Within r2SCAN+U+rVV10, Cu6CrO8 (Fm-3m) is found to have a G-modulus of 46 GPa and an E-modulus of 127 GPa.
SbSeBr (Pnma) was studied in r2SCAN+rVV10, where its G-modulus equals 10 GPa and its E-modulus equals 26 GPa.
Within r²SCAN, Ti3WN4 (Pm-3m) is found to have a G-modulus of 173 GPa and an E-modulus of 441 GPa.
Within r2SCAN+rVV10, CuCdGaS3 (Cm) is found to have a G-modulus of 27 GPa and an E-modulus of 72 GPa.